Calculated properties

ωB97M-V//r2SCAN+rVV10 predicts that the reaction O-H* + AlHMe2 → O-AlHMe* + CH4 (AlHMe2 = hydridodimethylaluminium) on amorphous SiO2 with 4.1 OH/nm² (1.45 nm² periodic slab model) (remark: r2SCAN+rVV10 missed its lab check on barriers; one patch of a glass that a learned potential made; the slab has a lower form) has a transition-state energy relative to the adsorbed state of 0.52 eV and a ΔE_TS (vs. separated reactants) of -0.74 eV.

optB88-vdW//r2SCAN+rVV10 gives the reaction Ru(acac)2(CO)2 → Ru(acac)2(CO)* + CO (Ru(acac)2(CO)2 = bis(acetylacetonato)dicarbonylruthenium) on amorphous Al2O3 with 7.2 OH/nm² (2.22 nm² periodic slab model) (remark: r2SCAN+rVV10 missed its lab check on barriers; a higher saddle may lie on the way; an unconfirmed saddle; one patch of a glass that a learned potential made; the slab has a lower form) a transition-state energy relative to the adsorbed state of 2.04 eV and a ΔE_TS (vs. separated reactants) of 0.38 eV.

HSE06-D3(BJ)//r2SCAN+rVV10 predicts that the reaction Si2H6 → SiH3* + SiH3* on amorphous HfO2 with 6.7 OH/nm² (1.19 nm² periodic slab model) (remark: r2SCAN+rVV10 missed its lab check on barriers; one patch of a glass that a learned potential made; other bonds change too) has a transition-state energy relative to the adsorbed state of 0.71 eV and a ΔE_TS (vs. separated reactants) of -0.08 eV.

optB88-vdW//r2SCAN+rVV10 predicts that the reaction Ru(dmbd)(CO)3 → Ru(dmbd)(CO)2* + CO (Ru(dmbd)(CO)3 = tricarbonyl(2,3-dimethylbutadiene)ruthenium) on NH-terminated TiN(111) (a full NH monolayer on the sites of the next N layer) (0.93 nm² periodic slab model) (remark: r2SCAN+rVV10 missed its lab check on barriers; the saddle may be that of another motion) has a transition-state energy relative to the adsorbed state of 1.48 eV and a ΔE_TS (vs. separated reactants) of 0.71 eV.

r2SCAN+rVV10 predicts that the reaction N-H* + Ru(tmm)(CO)3 → N-Ru(CO)3(tmm·H)* (Ru(tmm)(CO)3 = tricarbonyl(trimethylenemethane)ruthenium) on Si(100)-(2×1) with one Si–NH2 and one Si–H per dimer and all Si–NH2 sites along the same edge of the row (1.18 nm² periodic slab model) (remark: this method missed its lab check on barriers; the saddle may be that of another motion) has a transition-state energy relative to the adsorbed state of 1.08 eV and a ΔE_TS (vs. separated reactants) of 0.59 eV.

RPBE//r2SCAN+rVV10 gives the reaction Ru(EtCp)2 → C14H17Ru* + H* (by C-H scission, with the H going to the surface's O; Ru(EtCp)2 = bis(ethylcyclopentadienyl)ruthenium) on W(110), with half a layer of O in threefold hollows (2×1) (1.13 nm² cell) (remark: r2SCAN+rVV10 missed its lab check on barriers) a transition-state energy relative to the adsorbed state of 0.91 eV and a ΔE_TS (vs. separated reactants) of 1.40 eV.

ωB97M-V//r2SCAN+rVV10 gives the reaction C4H11O3Si* + H2O → Si(nBu)(OH)3 + OH* at a full inhibitor layer of butyltrihydroxysilane (bound by Si(nBu)(OH)3 + NH2* → SiC4H11O3* + NH3; 3.4 per nm²) on a-Si3N4 with 4.3 NH2/nm² and 4.3 NH/nm² (1.16 nm² periodic slab model) (remark: r2SCAN+rVV10 missed its lab check on layers' densities and losses; its edge-sharing tetrahedra may be unusually reactive; one patch of a glass that a learned potential made; the slab has a lower form) a transition-state energy relative to the adsorbed state of 1.69 eV, a ΔE_TS (vs. separated reactants) of 1.24 eV, a final-state energy with products adsorbed, relative to reactants at infinite separation of 0.04 eV, a reaction energy from the separated reactants to the separated products of 1.34 eV and a reaction energy for desorption of the gaseous product of 1.30 eV.

r2SCAN+rVV10 predicts that the reaction C4H12NSi* → CH3* + C3H9NSi* at a full inhibitor layer of bis(dimethylamino)dimethylsilane (bound by SiMe2(NMe2)2 → SiC4H12N* + C2H6N*; 1.3 per nm²) on bare TaN(100) (cubic, distorted) (1.54 nm² periodic slab model) (remark: this method missed its lab check on layers' densities and losses; a structure isn't fully relaxed; its electronic state is in doubt; the ideal slab's distortion is peculiar to this cell) has an activation barrier of 1.56 eV.